First-principles data

La$_{2}$RhIr$_{4}$B$_{4}$ [Fmmm, no. 69] by r²SCAN → interband ε$_{2}$ at 3 eV 14, interband ε$_{2}$ at 5 eV 9.4
Sn4SbAsSe2 [P2/m] by r²SCAN+rVV10 → wavelength of the dip in R(λ) 500 nm, dip reflectance 66 %
SrNiCu [P$\bar{6}$m2, no. 187] by r²SCAN → interband ε$_{2}$ at 0.5 eV 7.8, interband ε$_{2}$ at 0.75 eV 17, interband ε$_{2}$ at 1 eV 18, interband ε$_{2}$ at 1.25 eV 16, interband ε$_{2}$ at 1.5 eV 18, interband ε$_{2}$ at 2 eV 15
C4H6CdN8S2 [P21/c] by r²SCAN+rVV10 → H 1s electron count per atom (filled states) 0.6, centroid of the occupied H 1s PDOS (E$_{VBM}$ = 0) -5.99 eV, S 3p electron count per atom (filled states) 4.5, centroid of the occupied S 3p PDOS (E$_{VBM}$ = 0) -2.28 eV